{"compound": "aluminum nitride", "system": "complex of an Al vacancy and a Mg-on-Al substitution, M_tot = 3 μ_B at q = -1, M_tot = 2 μ_B at q = -2", "method": "r²SCAN", "remark": "the spin is unsure; the pair isn't bound at some charges; this method missed its lab check", "transition level above valence band (-1/-2) [eV]": 1.81, "transition level below conduction band (-1/-2) [eV]": 3.10}
{"compound": "α-cristobalite SiO2(101) with 4.9 single silanols per nm²", "system": "band of the Ru-N stretch of NH2 bonded to N and Ru (mixed with the skeletal bend at NH bonded to N and Ru; one mode per cell) at the reacting site after the step O-Ru(EtCp)* + N2H4 → O-Ru(NHNH2)* + EtCpH (earlier: Ru(EtCp)(dmpd) binds at O-H and loses dmpd as Hdmpd; dmpd = 2,4-dimethylpentadienyl), 1.6 nm² cell", "method": "GGA-PBEsol", "remark": "not checked against measurements; the product may have lower forms; less sure, as it couples to atoms that were held", "infrared intensity (per cell, field normal to the surface) [km/mol]": 5.1}
{"compound": "Rh(chd) adsorbed on Rh(100)", "system": "chd: 1,3-cyclohexadiene", "method": "rev-vdW-DF2", "shortest bond from adsorbate Rh to surface Rh [Å]": 2.48, "shortest bond from adsorbate C to surface Rh [Å]": 2.15, "longest Rh-C bond length within the adsorbate [Å]": 2.17, "longest C-C bond length within the adsorbate [Å]": 1.54}
{"compound": "bare (001) surface of the monoclinic polymorph of ZrO2", "system": "ordered monolayer of the alcohol C18H38O (R-OH → RO* + H*, R = octadecyl, H* on a surface anion), molecular coverage 2.48 nm⁻², 2 per periodic cell", "method": "optB88-vdW on rev-vdW-DF2 geometries", "remark": "not checked against measurements; the surface may rebuild to a lower form", "reaction energy per molecule (from the uncoated surface and the gas, negative if favourable) [eV]": -4.02}
{"compound": "MoN", "space_group": "Pnma", "system": "Br trapped at a vacancy of N, Br next to 6 Mo and 8 N, including the vacancy's formation, Br taken from HBr with release of H2, removed N referred to the pure element", "method": "r2SCAN+rVV10 on rescaled r2SCAN geometries", "remark": "not checked against measurements; the defect's cell may have distorted, which slightly raises its energy", "solution energy (without zero-point energy) [eV]": 6.55, "solution energy (with zero-point energy from r2SCAN) [eV]": 6.58}
{"compound": "wurtzite Al0.75Sc0.25N with 4.17% Zn and 4.17% Hf on the cation sublattice", "system": "σ = 0, Al32Sc12Hf2Zn2N48 SQS (one configuration), homogeneous P reversal, wurtzite → h-BN-like → inverted wurtzite", "method": "GGA-PBEsol", "remark": "not checked against measurements", "switching barrier [meV per formula unit]": 69.0, "energy of the reversed state relative to the start, with the dopants left in place [meV per formula unit]": 9.0, "spontaneous polarization (half the charge switched along c) [μC/cm²]": 111.5}
{"compound": "o-hafnium oxide", "space_group": "Pca21, No. 29", "system": "complex of a Ta-on-Hf substitution and a C-on-O substitution, charge 0, spin 1/2, on the O site with 3 Hf at a mean 2.10 Å, about C1 symmetry, nucleus: O with 2 Hf at 2.05 to 2.16 Å and 1 Ta at 2.11 Å, 2.69 Å from the atom with the most spin", "method": "DD-PBE0 on HSE06 geometries", "remark": "this charge is never the stable one; the electron may be partly the host's own", "isotropic ¹⁷O hyperfine coupling a [MHz]": -9.14, "axial ¹⁷O hyperfine coupling b (A∥ = a + 2b) [MHz]": -6.48, "quadrupole coupling eQVzz/h of ¹⁷O [MHz]": 2.28, "net spin on the atom (in its Voronoi cell) [electrons]": 0.039}
{"compound": "ZnInGaO4", "space_group": "R3m", "system": "Ir on Zn's site, ordered model, charge +3, no free-carrier scattering, 1e20 defects/cm³, averaged over directions", "method": "r2SCAN + T-matrix and Boltzmann transport", "remark": "this method missed its lab check on dopants that give free carriers; the defect's scattering is probably a little low; the real, disordered material conducts heat much less well; probably a little high, from the phonon mesh", "reduction of the lattice thermal conductivity at 300 K [%]": 33, "added thermal resistivity at 300 K [m K/kW]": 21}